{"compound": "S diffusion along the Σ3 (111)[1-10] symmetric tilt grain boundary in fcc Ir", "method": "GGA-PBEsol", "remark": "the same calculation in r2SCAN missed its lab check; the defect probably lies lower away from the boundary", "E_seg relative to the most stable bulk Ir site (negative = bound) [eV]": -0.21}